Calculated properties

r²SCAN+rVV10 predicts that TlAuThTe3 (Cmcm) has an electrons per atom (filled shells, Tl 6s) of 1.9, a band centre from the valence band top (filled shells, Tl 6s) of -4.94 eV, an electrons per atom (filled shells, Tl 6p) of 1.1, an electrons per atom (filled shells, Au 5d) of 9.7, a band centre from the valence band top (filled shells, Au 5d) of -4.05 eV and an electrons per atom (filled shells, Th 6d) of 2.5. DFT-r2SCAN gives fergusonite NbTbO4 a field gradient Vzz (Nb) of -10.0 ×10²¹ V/m², a field gradient's asymmetry (Nb) of 0.46, a quadrupole coupling size (Nb) of 77.6 MHz and a highest NQR line (Nb) of 12.7 MHz. r²SCAN+U predicts that double perovskite Ti2FeCaO6 has a bulk over shear modulus of 1.83, a longitudinal sound speed of 8.96 km/s, a transverse sound speed of 5.04 km/s, a mean sound speed of 5.61 km/s, a Debye temperature of 759 K and a minimum lattice thermal conductivity of 2.2 W/(m K). r²SCAN+U predicts that Mn6Cr9O20 (Cm) has a mean Bader basin volume (Mn) of 11.2 Å³, a mean Bader basin volume (Cr) of 7.7 Å³ and a mean Bader basin volume (O) of 12.1 Å³. DFT-r2SCAN gives MgPdPtCu (F-43m) a colour CIELAB (L*) of 82, a colour CIELAB (a*) of 0.00, a colour CIELAB (b*) of 6 and a colour CIELAB (C*) of 6. DFT-r2SCAN predicts that RhNi2Mo (Pmmn) has a formation energy of -0.10 eV per atom. DFT-r2SCAN gives MgLiNaF4 (Imma) an electron mass (along b) of 0.64 m_e, an electron mass (along a) of 0.64 m_e and an electron mass (along c) of 0.65 m_e. r²SCAN+rVV10 predicts that C14H20O2 (P2_1/c) has an electron mass (along b) of 11 m_e, an electron mass (at 21° from the normal to the bc plane) of 13 m_e and an electron mass (along [10−1]) of 19 m_e. DFT-r2SCAN predicts that La3IrGe3 (C2/m) has a nearest neighbours (Ir–Ge) of 2.53 Å, a nearest neighbours (Ge–Ge) of 2.62 Å, a nearest neighbours (La–Ir) of 3.11 Å and a nearest neighbours (La–Ge) of 3.13 Å. DFT-r2SCAN gives V2Ti (I4/mmm) a volume of 15.4 Å³ per atom. DFT-r2SCAN predicts that Zn2Pt3Ta (P4/mmm) has a plasma frequency of 5.91 eV, a rms Fermi velocity of 7.72 ×10⁵ m/s, a resistivity times mean free path of 11.8 ×10⁻¹⁶ Ω m², a lowest plasma frequency of 5.78 eV, a highest plasma frequency of 6.14 eV and a resistivity times mean free path along best axis of 11.2 ×10⁻¹⁶ Ω m². r²SCAN+rVV10 shifted to the HSE06 gap predicts that TmPm2K3Se6 (C2/m) has a refractive index at long wavelengths of 2.29, an electronic permittivity of 5.23, a refractive index at 589 nm of 2.44, a birefringence at long wavelengths of 0.134, a birefringence at 589 nm of 0.186 and a Abbe number of 11.